crystal & case & method & remark & Rh(4d) character of the attached electron's orbital at the anion's equilibrium geometry [%] & I(5p) character of the attached electron's orbital at the anion's equilibrium geometry [%] & excess-electron orbital RMS radius (optimised anion) [Å] \\
\hline
gaseous RhI3 & name: rhodium triiodide & ωB97M-V//ωB97X-D3(BJ) & a ground state's spin is unsure & 67 & 33 & 1.9 \\